Calculated properties

| Crystal | Symmetry | Method | Remark | Mean electronic relative permittivity | Long-wavelength refractive index (mean over directions) |
|---|---|---|---|---|---|
| tetragonal YIn4N5 | I4/m | DFT-PBEsol | doubtful | 10.02 | 3.165 |
| ZrSe2 | P42/nmc | DFT-r2SCAN | doubtful | 14.85 | 3.853 |